{"formula": "AlP (F-43m) with S on 3.12% of the P sites (7.6×10²⁰ cm⁻³)", "case": "periodic array of neutral dopants, at the undoped r2SCAN lattice, no spin-orbit coupling", "xc": "LAK on r2SCAN geometries", "remark": "the same calculation in HSE06 missed its lab check", "m*_opt (undoped host, rigid bands, same electron concentration) [m_0]": 0.450, "unscreened plasmon energy of the undoped host at matched electron density in the rigid-band approximation (RBA) [eV]": 1.53}
{"formula": "Ti2AlC", "sg": "P63/mmc", "case": "MAX-phase structure, in shear on (0001) along [1-100], other stresses relaxed", "xc": "RPBE", "remark": "the same calculation in r2SCAN missed its lab check", "ideal shear strength (ISS) taken as the first peak in true stress [GPa]": 8.63}
{"formula": "NH/TiN(111) (1 ML, bulk-continuation N sites)", "case": "surface N atom (bonded to 3 Ti, and to Si of the adsorbate; 0.1 Å above the adsorbate-free surface's top heavy atom) beside the adsorbed product of the step N-H* + SiH2(NEt2)2 → N-SiH2(NEt2)* + HNEt2, adsorbate coverage of 1.08 per nm²", "xc": "r2SCAN on r2SCAN+rVV10 geometries", "remark": "an idealized termination; the product may have lower forms", "initial-state Bader charge of N (no core hole) [e]": -1.88, "Bader charge on N in the core-hole state, including the charge of the hole [e]": -1.54}
{"formula": "gaseous TeCl(OEt)", "case": "name: chloro(ethoxo)tellurium", "xc": "binary-encounter-Bethe (BEB) theory on G0W0 levels//ωB97X-D3(BJ)", "remark": "not checked against measurements", "ionization rate constant Kiz for Maxwellian electrons at Te = 2 eV [m³/s]": 6.6e-16, "ionization rate constant Kiz for Maxwellian electrons at Te = 3 eV [m³/s]": 4.4e-15, "ionization rate constant Kiz for Maxwellian electrons at Te = 5 eV [m³/s]": 2.5e-14, "ionization rate constant Kiz for Maxwellian electrons at Te = 10 eV [m³/s]": 1.2e-13}
{"formula": "gaseous HfO(OH)", "case": "name: hydroxooxohafnium", "xc": "G0W0@ωB97X-D3(BJ)//ωB97X-D3(BJ)", "remark": "not checked against measurements", "electron binding energy of occupied level 7, numbered downward from the highest with degenerate levels taken together [eV]": 25.9, "electron binding energy of occupied level 8, numbered downward from the highest with degenerate levels taken together [eV]": 30.3}
{"formula": "reaction Ir(CH2CHCHCH2)(Cp)* → Ir(cyclo[CCHCHCHCH])(CH2CHCHCH2)* + H* on Ir(100)", "xc": "harmonic transition-state theory on rev-vdW-DF2", "remark": "this method missed its lab check on barriers; an adsorbate's ring lies on the surface, and has nearly left its metal", "common logarithm of the rate constant of the back reaction in s⁻¹ per site, at 300 °C and unit coverages": -29.2}
{"formula": "SiH3CH3* dissociation to SiH2CH3* + H* on the (111) face of Si-terminated NiSi2 carrying 5.2 CH3 per nm²", "case": "A = 1.15 nm²", "xc": "harmonic transition-state theory on RPBE//rev-vdW-DF2", "remark": "the reactant is unbound in this method, so this means little", "base-10 logarithm of the forward reaction rate constant in s⁻¹ at 200 °C": -0.8, "base-10 logarithm of the forward reaction rate constant in s⁻¹ at 300 °C": 1.3, "base-10 logarithm of the forward reaction rate constant in s⁻¹ at 400 °C": 2.9}
{"formula": "hydrogen interstitial (H_i) in amorphous In-Mg oxide with In:Mg = 5:1", "case": "N = 145 atoms, sample 4", "xc": "HISS + transition-state theory with r2SCAN prefactors", "remark": "a learned potential made the glass; the activation energy is too high, to judge by measurements on In-Ga-Zn oxides", "activation energy of the defect diffusion coefficient, charge +1, 100–400 °C [eV]": 1.09, "log10 of the Arrhenius prefactor of the diffusivity in cm²/s for charge +1 between 100 and 400 °C": -1.1}
{"formula": "polar orthorhombic (Pca21) Hf0.75Zr0.25O2 with Gd on 12.5% of the cation sites and compensating vacancies on 3.12% of the O sites", "case": "stress-free, one quasi-random Hf21Zr7Gd4O62 cell, uniform polarization reversal with oxygen crossing the cation planes, through Pbcm", "xc": "HSE06 on r2SCAN+rVV10 geometries", "remark": "4f levels left out", "calculated bandgap (at the transition state) [eV]": 4.74}
{"formula": "Ca2Pt2Cd", "sg": "Immm", "case": "(111) top surface, current in that plane and perpendicular to [1-10], single crystal with fully diffuse surfaces", "xc": "r2SCAN + a Boltzmann size-effect model", "remark": "not checked against measurements; its bulk resistivity comes from a calculation that missed its lab check", "electrical resistivity as a 5 nm thin film at 295 K [μΩ·cm]": 31.5, "electrical resistivity as a 10 nm thin film at 295 K [μΩ·cm]": 22.8, "electrical resistivity as a 20 nm thin film at 295 K [μΩ·cm]": 17.9}
{"formula": "A-lanthana", "case": "Hf(La)–v(La) complex, q = -3, S = 1/2, approximately C1 symmetry", "xc": "PBEsol on HSE06 geometries", "remark": "not fully relaxed; probably depends on the cell's size", "integrated spin density summed over all Hf sites [electrons]": 0.01, "integrated spin density summed over all La sites [electrons]": 0.55, "integrated spin density summed over all O sites [electrons]": 0.44}
{"formula": "activated complex in the gas-phase protolytic reaction between Ti(NH2)3F and NH3 that yields Ti(NH2)4 and HF", "case": "singlet-state reaction", "xc": "ωB97X-D3(BJ)", "forming H–F bond length [angstrom]": 1.05, "Mayer bond order of the incipient H···F bond": 0.64}